Computed values

Task: estimate the r2SCAN result for BeCoRhO₄ in P4₁22, No. 91.
Answer: D_calc 6.32 g cm⁻³, E_hull (compound itself excluded from the hull) 108 meV/atom and cohesive energy Ec 5.17 eV atom⁻¹

Task: estimate the r²SCAN+rVV10 result for Ba3Sr(O2)4 in Cmmm.
Answer: D_calc 5.54 g cm⁻³

Q: What does r2SCAN give for Bi25RuO40 in R3?
A: The D_calc is 9.00 g cm⁻³, the E_hull (compound itself excluded from the hull) is 45 meV/atom and the cohesive energy Ec is 3.91 eV atom⁻¹.

Task: estimate the r2SCAN result for NiAs-type PtSn in P6₃/mmc, No. 194.
Answer: D_calc 12.84 g cm⁻³, E_hull (compound itself excluded from the hull) -84 meV/atom, cohesive energy Ec 5.08 eV atom⁻¹ and density of states at the Fermi energy 0.34 per eV per atom
When PtSn (P63/mmc) is measured, the density is 13.18 g/cm³ (niggliite, nickeline group).

Task: estimate the r2SCAN result for Li3Pd in Fm-3m.
Answer: D_calc 3.65 g cm⁻³, E_hull (compound itself excluded from the hull) 6 meV/atom, cohesive energy Ec 2.47 eV atom⁻¹ and density of states at the Fermi energy 0.25 per eV per atom

Q: What does r2SCAN give for Rh₇Au₅Be₁₀ in Amm2, No. 38?
A: The D_calc is 11.58 g cm⁻³, the E_hull (compound itself excluded from the hull) is 9 meV/atom, the cohesive energy Ec is 4.75 eV atom⁻¹ and the density of states at the Fermi energy is 0.23 per eV per atom.

Q: What does r²SCAN+rVV10 give for Ag2Hg4Ni3F30 in P-3?
A: The D_calc is 5.97 g cm⁻³, the E_hull (compound itself excluded from the hull) is 9 meV/atom and the cohesive energy Ec is 2.74 eV atom⁻¹.

Task: estimate the r2SCAN result for PdAsP in Pbcn, No. 60.
Answer: D_calc 6.60 g cm⁻³, E_hull (compound itself excluded from the hull) 98 meV/atom, cohesive energy Ec 3.77 eV atom⁻¹ and density of states at the Fermi energy 0.21 per eV per atom